crystal, symmetry, method, remark, result
trigonal ordered Rb1.5K0.5MnCl4, P-3m1, r2SCAN+U+rVV10, -, average volume per atom 32 A^3/atom
monoclinic CoCaBaN2, C2/m, r2SCAN, -, elastic stiffness C44 20.8 GPa; elastic stiffness C55 21.3 GPa; elastic stiffness C66 22.2 GPa; elastic stiffness C15 -3.5 GPa; elastic stiffness C25 -3.3 GPa; elastic stiffness C35 2.1 GPa
monoclinic ScNiBaSe3, C2/m, r2SCAN, -, shortest Ni–Se bond length 2.38 Å; shortest Sc–Se bond length 2.68 Å; shortest Ba–Se bond length 3.24 Å
monoclinic ZnMg3Y, P21/m, r2SCAN, -, ε1 at 633 nm -8.3; ε2 at 633 nm 19
orthorhombic Pt3PdMo2, Pmm2, r2SCAN, -, elastic stiffness C44 179 GPa; elastic stiffness C55 88.2 GPa; elastic stiffness C66 169 GPa
Ta4CuSi, I422, r2SCAN, -, Ta 5d PDOS per atom integrated over occupied states 4.1; band center ε_5d − EF of occupied Ta states -2.27 eV; Cu 3d PDOS per atom integrated over occupied states 9.5; band center ε_3d − EF of occupied Cu states -4.18 eV; Si 3p PDOS per atom integrated over occupied states 3.1; band center ε_3p − EF of occupied Si states -4.10 eV
tetragonal Ir2NbMg, I4/mmm, r2SCAN, -, DOS(EF) (with SOC) 0.27 per eV per atom; E_coh with spin-orbit coupling 5.79 eV per atom
LaMg2Co, Cmcm, r2SCAN, -, average QTAIM charge of La 0.96 e; average QTAIM charge of Mg 0.94 e; average QTAIM charge of Co -2.85 e
orthorhombic In4Rh2Sc5, Pbam, r2SCAN, "metallic, and in good metals electrons carry most of the heat", ratio of bulk to shear moduli (K/G) 1.83; longitudinal sound velocity 4.83 km/s; transverse sound velocity 2.72 km/s; average acoustic velocity 3.02 km/s; T_Debye 329 K; minimum lattice contribution to the thermal conductivity 0.76 W/mK
tetragonal Pd4TiZr2Sb4, I-42m, r2SCAN, -, "Zr 4d PDOS per atom integrated over occupied states 3.0; zirconium 4d band centre (filled states only, valence band top at zero) -2.53 eV; Ti 3d PDOS per atom integrated over occupied states 2.8; titanium 3d band centre (filled states only, valence band top at zero) -1.84 eV; Pd 4d PDOS per atom integrated over occupied states 9.2; palladium 4d band centre (filled states only, valence band top at zero) -3.91 eV"
cubic Zn4RhY, F-43m, HSE06, -, calculated minimum direct energy gap 1.13 eV; calculated energy gap including spin-orbit interaction 0.47 eV
tetragonal K2TeI2Cl4, I4/m, r2SCAN+rVV10, -, potassium electric field gradient (Vzz) -0.91 ×10²¹ V/m²; η of the EFG at K 0.00; abs(CQ) for K 1.33 MHz; frequency of the uppermost K NQR line 0.664 MHz; tellurium electric field gradient (Vzz) -22.2 ×10²¹ V/m²; η of the EFG at Te 0.00
monoclinic Ga2Zn3Ag3, C2/m, r2SCAN, -, interband ε2 at 3 eV 11; interband ε2 at 5 eV 3.0
tetragonal Bi2AuY, P4/nmm, r2SCAN+rVV10, -, Bi 6p PDOS per atom integrated over occupied states 3.4; band center ε_6p − EF of occupied Bi states -3.06 eV
monoclinic AlNiLa2O6, C2/m, r2SCAN+U, -, "La 5d PDOS per atom integrated over occupied states 1.1; lanthanum 5d band centre (filled states only, valence band top at zero) -2.84 eV; La 4f PDOS per atom integrated over occupied states 0.2; lanthanum 4f band centre (filled states only, valence band top at zero) -1.92 eV; Ni 3d PDOS per atom integrated over occupied states 8.0; nickel 3d band centre (filled states only, valence band top at zero) -3.49 eV"
monoclinic ordered CsBa0.5Sr0.5F3, P21/c, r2SCAN, -, average electron effective mass 0.49 m_0